{"formula": "TaW2Mo4", "sg": "I4mm, tetragonal", "case": "(110) slab, 11.1-Å-thick slab", "xc": "r2SCAN", "remark": "doubtful", "density of states within about 0.2 eV of the Fermi level [states/eV per atom]": 0.674}
{"formula": "MoPd5", "case": "(10-10) film, about 8 Å thick ({11-20} on the underlying hexagonal axes), with Pt for the outermost Pd", "xc": "WC", "density of states within about 0.2 eV of the Fermi level [states/eV per atom]": 1.114}
{"formula": "Ta2Au", "sg": "Fmmm, orthorhombic", "case": "(100) slab, 9.1-Å-thick slab", "xc": "rev-vdW-DF2", "density of states within about 0.2 eV of the Fermi level [states/eV per atom]": 0.987}
{"formula": "TiNi3Zn2", "sg": "P4/mmm, tetragonal", "case": "(110) slab, 7.7-Å-thick slab", "xc": "GAM", "density of states within about 0.2 eV of the Fermi level [states/eV per atom]": 0.733}
{"formula": "Nb4Ru", "sg": "C2/m, monoclinic", "xc": "r2SCAN", "density of states within about 0.2 eV of the Fermi level [states/eV per atom]": 0.713}
{"formula": "PtCu2", "sg": "P-3m1", "xc": "r2SCAN+SOC", "density of states within about 0.2 eV of the Fermi level [states/eV per atom]": 0.364}
{"formula": "hexagonal Ti3Sn", "xc": "HSEsol", "density of states within about 0.2 eV of the Fermi level [states/eV per atom]": 0.796}
{"formula": "Ag2TcI6", "sg": "R-3", "case": "sheet, 2 layers", "xc": "r2SCAN", "remark": "doubtful: the average over energy may be far from the value at the Fermi level itself, and can even change the other way", "density of states within about 0.2 eV of the Fermi level [states/eV per atom]": 1.006}
{"formula": "LaBi2Sb2", "sg": "Cmcm, orthorhombic", "case": "(001) slab, 4.7-Å-thick slab", "xc": "PBEsol", "density of states within about 0.2 eV of the Fermi level [states/eV per atom]": 0.419}
{"formula": "La3Pt2NiSn3", "case": "(10-10) film, ~13 Å thick, indexed on the ordered crystal's axes, outermost La replaced by Y", "xc": "r2SCAN", "density of states within about 0.2 eV of the Fermi level [states/eV per atom]": 0.494}
{"formula": "CeRuSiH", "sg": "P4/nmm, tetragonal", "case": "(100) slab, 8.3-Å-thick slab", "xc": "PBEsol+SOC", "density of states within about 0.2 eV of the Fermi level [states/eV per atom]": 1.702, "largest spin moment on one atom [μB]": 0.268, "largest orbital moment on one atom, in size [μB]": 0.206}
{"formula": "RuRh4Pt4", "case": "(100) film, ~8 Å thick, indexed on the ordered crystal's axes, outermost Pt replaced by Co", "xc": "PBEsol", "density of states within about 0.2 eV of the Fermi level [states/eV per atom]": 1.667, "spin polarisation near the Fermi level [%]": -8.86, "largest spin moment on one atom [μB]": 1.985}